MVS run on hexagonal Ir3Cr [#194] finished: net moment = 0.3 μB per atom
optB88-vdW run on orthorhombic CuInO [#67], at 2.5 gigapascals finished: density of states within about 0.2 eV of the Fermi level = 0.105 states/eV per atom
r2SCAN run on monoclinic V2Ti2C3 [#12], -2.25% (001) biaxial strain finished: lattice constant a = 9.846 Å, lattice constant b = 2.956 Å, lattice constant c = 5.176 Å, density = 5.299 g/cm³, mean distance to the nearest neighbour = 2.023 Å, shortest distance from C to its first shell of neighbours = 1.983 Å
HSE12 run on monoclinic PdTeO3 [#11], +1% (001) biaxial strain finished: onset of strong absorption (10 per μm) = 3.864 eV, reflectance at 589 nm = 15.14 %, refractive index at 589 nm = 2.274, extinction coefficient at 589 nm = 0.000, refractive index at 193 nm = 2.608, extinction coefficient at 193 nm = 1.547
r2SCAN run on In2Ga3Al3As8 [P3m1], -0.8% biaxial strain in the (10-10) plane finished: calculated smallest direct gap = 0.767 eV
PBEsol run on orthorhombic GaTi2 [#63] (remark: doubtful: the average over energy may be far from the value at the Fermi level itself, and can even change the other way) finished: density of states within about 0.2 eV of the Fermi level = 0.993 states/eV per atom
PBEsol run on MgAuSb [F-43m], -2% biaxial strain in the (001) plane finished: lowest optical phonon at the zone centre (negative if imaginary) = 126.9 cm⁻¹
r2SCAN+rVV10 run on C4H20B4Cl2N2O6 [P-1], at 3 GPa finished: calculated smallest direct gap = 4.286 eV
BEEF-vdW run on triclinic VS3 [#2] finished: density of states within about 0.4 eV of the Fermi level = 0.286 states/eV per atom, largest spin moment on one atom = 1.011 μB
r2SCAN run on beta-Cr2N [P-31m], +2% uniaxial strain along [1-100] finished: density of states within about 0.2 eV of the Fermi level = 0.989 states/eV per atom, energy relative to the unstrained cell = 3.744 meV/atom, uniaxial stress, positive in tension = 6.727 GPa
MACE-MPA-0 (machine-learned potential) run on tetragonal NbZr8 [#139] finished: lowest optical phonon at the zone centre (negative if imaginary) = -50.52 cm⁻¹
HSE06 run on tetragonal CuSrF4 [#88] finished: net moment = 0.2 μB per atom
r2SCAN run on monoclinic BiLaPb2O6 [#12] finished: mean distance from the Pb site to its 5 nearest neighbours = 2.601 Å
optPBE-vdW run on tetragonal Pd2Rh2Co [#139] (remark: doubtful) finished: volume = 14 Å³ per atom
rev-vdW-DF2 run on SnZnSe2 [P3m1] finished: calculated smallest direct gap = 0.242 eV
PBEsol run on hexagonal Sn3Rh6SrAs [#187] finished: calculated band gap = 0.0 eV